r²SCAN+rVV10 predicts that Ca2O2Br2Cl [Cm] has an energy of formation of -2.0 eV/atom. MACE-MPA-0 (machine-learned potential) predicts that SrAl2B2O7 [R32] has an energy of formation of -3.0 eV/atom. r2SCAN meta-GGA predicts that WO2 (tungsten(IV) oxide) [I4/mmm] (remark: doubtful: it includes the strain energy of another functional's geometry) has an energy of formation of -1.5 eV/atom. As measured, WO2 (P21/c) has a formation enthalpy of -589.5 kJ/mol (298.15 K). DFT-LDA gives ScNi4Au [F-43m] an energy of formation of -0.4 eV/atom. RPA@r²SCAN predicts that Ag3Al [I4/mmm] has an energy of formation of 0.0 eV/atom. r²SCAN+rVV10 gives Co2CrS4 [P-42m] (remark: doubtful) an energy of formation of -0.6 eV/atom. HSE06 hybrid DFT gives Mg2Cd5S7 [R3m] an energy of formation of -1.0 eV/atom. HSE06 hybrid DFT predicts that MgYCuP2 [P3m1] (remark: doubtful: it includes the strain energy of another functional's geometry) has an energy of formation of -1.1 eV/atom. r2SCAN meta-GGA gives Nb4Rh4Bi3Sb [P-43m] an energy of formation of -0.2 eV/atom. r²SCAN+rVV10 predicts that CdHg5S2Se4 [P1] (remark: doubtful: it includes the strain energy of another functional's geometry) has an energy of formation of -0.3 eV/atom. HSE06 hybrid DFT gives Sr2Ca2Cd2As2SbP [Cm] an energy of formation of -1.0 eV/atom. MACE-MPA-0 (machine-learned potential) gives Au2InGaTe4 [I-42m] an energy of formation of -0.3 eV/atom.